[hybrid DFT (HSE06)] ordered Hf0.5Zr0.5O2 (space group Pc), Sc atom occupying a Hf lattice site, polar orthorhombic phase, Hf and Zr in alternate (001) planes, charge +1, spin 1, about C1 symmetry, nucleus: O with 1 Sc at 2.15 Å, 1 Hf at 2.25 Å and 1 Zr at 2.27 Å, with the most spin, mean of 2 alike (remark: a lower, rearranged state exists): net p spin on the atom (in its PAW sphere) = 0.659 electrons
[hybrid DFT (HSE06)] wurtzite ZnO (space group P63mc), complex formed by a Li atom occupying a Zn lattice site and a S atom occupying an O lattice site, charge 0, spin 1/2, about Cs symmetry, nucleus: O with 4 Zn at 1.95 to 1.99 Å, 3.34 Å from the atom with the most spin, mean of 2 alike (remark: this charge is never the stable one): net p spin on the atom (in its PAW sphere) = 0.034 electrons
[hybrid DFT (HSE06)] zircon-type HfSiO4, complex formed by a P atom occupying a Si lattice site and a Ti atom occupying a Hf lattice site, charge 0, spin 1/2, about C2v symmetry, nucleus: O with 1 P at 1.52 Å, 1 Hf at 2.16 Å and 1 Ti at 2.62 Å, 2.62 Å from the atom with the most spin, mean of 2 alike: net p spin on the atom (in its PAW sphere) = 0.004 electrons
[hybrid DFT (HSE06)] monoclinic HfO2 (space group P21/c), La on Hf's site next to N on O's site, charge -1, spin 1/2, on the O site with 4 Hf at a mean 2.20 Å, about C1 symmetry, nucleus: O with 3 Hf at 2.05 to 2.15 Å, 2.79 Å from the atom with the most spin (remark: this charge is never the stable one): net p spin on the atom (in its PAW sphere) = 0.027 electrons
[hybrid DFT (HSE06)] alpha-Al2O3, complex formed by a N atom occupying an O lattice site and a Zn atom occupying an Al lattice site, charge +1, spin 1/2, about C1 symmetry, nucleus: N with 1 O at 1.42 Å, 2 Al at 1.94 to 2.03 Å and 1 Zn at 2.22 Å, part of the defect and with the most spin (remark: this charge is never the stable one): net p spin on the atom (in its PAW sphere) = 0.497 electrons
[hybrid DFT (HSE06)] wurtzite AlN (space group P63mc), Zn on Al's site, charge 0, spin 1/2, about C3v symmetry, nucleus: N with 3 Al at 1.90 Å and 1 Zn at 2.23 Å, with the most spin: net p spin on the atom (in its PAW sphere) = 0.411 electrons
[hybrid DFT (HSE06)] anatase TiO2 (space group I41/amd), Y on Ti's site next to interstitial H, charge +1, spin 1/2, about Cs symmetry, nucleus: Ti with 6 O at 1.83 to 2.13 Å, 2.13 Å from the atom with the most spin (remark: a lower, rearranged state exists): net p spin on the atom (in its PAW sphere) = -0.003 electrons, net d spin on the atom (in its PAW sphere) = -0.018 electrons
[hybrid DFT (HSE06)] MgO (space group Fm-3m), Sc on Mg's site next to Sc on Mg's site, charge 0, spin 1, about D2h symmetry, nucleus: O with 5 Mg at 2.06 to 2.13 Å and 1 Sc at 2.17 Å, 2.17 Å from the atom with the most spin, mean of 4 alike: net p spin on the atom (in its PAW sphere) = 0.006 electrons
[hybrid DFT (HSE06)] monoclinic ZrO2 (space group P21/c), complex formed by a Sc atom occupying a Zr lattice site and a Sc atom occupying a Zr lattice site, charge -1, spin 1/2, about C1 symmetry, nucleus: O with 2 Sc at 2.15 to 2.19 Å and 1 Zr at 2.24 Å, with the most spin (remark: this charge is never the stable one): net p spin on the atom (in its PAW sphere) = 0.688 electrons
[hybrid DFT (HSE06)] h-BN (space group P63/mmc), Al on B's site next to Al on B's site, at the measured lattice, charge +1, spin 1/2, about C2 symmetry, nucleus: N with 2 B at 1.42 to 1.43 Å and 1 Al at 1.77 Å, 2.63 Å from the atom with the most spin, mean of 2 alike: net p spin on the atom (in its PAW sphere) = 0.063 electrons
[hybrid DFT (HSE06)] β-Ga2O3 (space group C2/m), Fe on Ga's site next to Si on Ga's site, charge +1, spin 5/2, on the Ga site with 4 O at a mean 1.84 Å and the Ga site with 6 O at a mean 2.00 Å, about Cs symmetry, nucleus: O with 2 Ga at 1.84 Å and 1 Fe at 1.96 Å, 1.96 Å from the atom with the most spin: net p spin on the atom (in its PAW sphere) = 0.088 electrons
[hybrid DFT (HSE06)] wurtzite GaN (space group P63mc), complex formed by a Ca atom occupying a Ga lattice site and a Cd atom occupying a Ga lattice site, charge +1, spin 3/2, about C1 symmetry, nucleus: N with 2 Ga at 1.91 Å, 1 Cd at 2.16 Å and 1 Ca at 2.25 Å, 3.83 Å from the atom with the most spin (remark: a state with opposed spins is lower; the ground state is unsure): net p spin on the atom (in its PAW sphere) = 0.467 electrons